Simulation summary

Formula, Symmetry, Method, Heat of formation [eV per atom]
orthorhombic MgScAlSe₄, "Imma, #74", r²SCAN, -1.46
Zr36CoAl17C18, Amm2, r²SCAN, -0.72
cubic KBaCeTaO₆, "F4̄3m, #216", r²SCAN, -3.19
triclinic K₁₆Cd₈OTe₁₅, "P1̄, #2", r²SCAN+rVV10, -1.04
monoclinic Zn₁₂Sn₅Si₇N₂₄, "C2, #5", r²SCAN, -0.57
triclinic Li₂SbAsO₄F₄, "P1̄, #2", r²SCAN+rVV10, -2.24
Ga2Al7As9, P3m1, r²SCAN+rVV10, -0.57
monoclinic CsHf₁₂C₃N₁₂, "C2/m, #12", GGA-PBEsol, -1.50
tetragonal Cu₂RuO₅, "I4mm, #107", r²SCAN+U+rVV10, -0.75
tetragonal CaSnTe₂, "I4₁/amd, #141", r²SCAN+rVV10, -1.08
cubic Sc₂Zr₆N₇, "Fm3̄m, #225", r²SCAN, -1.91
trigonal Bi₂NiPd₄Te₄, "P3m1, #156", r²SCAN, -0.29
tetragonal Sr₂₉Pb₂La₂Cr₃₁O₁₂₈, "I4̄, #82", GGA-PBEsol, -2.40
triclinic In₈ZrRu(BO₃)₁₀, "P1̄, #2", r²SCAN, -2.31
orthorhombic CuZrTaS₅, "Cmc2₁, #36", r²SCAN, -1.21
Mn6Si5, Ibam, r²SCAN, -0.34